Calculated properties

When TlS2AtO8 (C2/m) is calculated with r²SCAN shifted to the HSE06 gap, the energy at which direct absorption first reaches 1 per micrometre is 4.31 eV, the computed onset energy in excess of the band gap E_g is 0.40 eV, the energy at which direct absorption first reaches 10 per micrometre is 4.67 eV, the direct-transition absorption coefficient α(589 nm) is 0.00 per μm and the theoretical maximum power conversion efficiency of a 0.5 μm thick solar cell from direct absorption is 0.0 %.
We ran r²SCAN+rVV10 shifted to the HSE06 gap on C14H4N2O8Zn2 (P42/mnm) and found that its energy at which direct absorption first reaches 1 per micrometre is 4.53 eV, its computed onset energy in excess of the band gap E_g is 0.51 eV, its energy at which direct absorption first reaches 10 per micrometre is 4.59 eV, its direct-transition absorption coefficient α(589 nm) is 0.00 per μm and its theoretical maximum power conversion efficiency of a 0.5 μm thick solar cell from direct absorption is 0.0 %.